Computed values

F on O's site in α-quartz SiO2 (P3221) (in its lowest form at each charge) was studied in DFT (r2SCAN) (remark: not checked against measurements), where its lowest principal value of the force dipole tensor at defect charge q = -1, Fermi level at the top of the valence band (positive when it dilates the crystal) equals -3.4 eV, its middle of the three eigenvalues of the elastic dipole P, charge state q = -1, Fermi level pinned at the VBM, P > 0 for expansion equals -0.5 eV and its largest principal elastic dipole component, q = -1, Fermi level referenced to and set at the VBM (positive sign for lattice dilation) equals 4.0 eV.
Within LAK on r2SCAN geometries, an In atom (neighbours O at 2.06, 2.07, 2.12, 2.22, 2.37 and 2.42 Å; nearest metal Zn at 2.96 Å; 4.57 Å from the defect) at an O vacancy (charge +1; the missing O was bonded to 3 In and 1 Ga; nearest metals In at 1.7 Å, Ga at 2.0 Å, In at 2.5 Å, In at 2.5 Å and Zn at 3.3 Å) in low-density amorphous InGaZnO4 (5.53 g/cm³) (remark: not checked against measurements; a learned potential made the glass; the isotropic part lacks core polarization; this form is never the stable one in HSE06) is found to have an isotropic ¹¹⁵In HFCC of 56.1 MHz, an A_min(¹¹⁵In) (hyperfine principal value of smallest magnitude) of 54.6 MHz, an intermediate-magnitude principal value of the ¹¹⁵In hyperfine tensor of 55.3 MHz and a largest-magnitude eigenvalue of the In-115 hyperfine matrix of 58.4 MHz.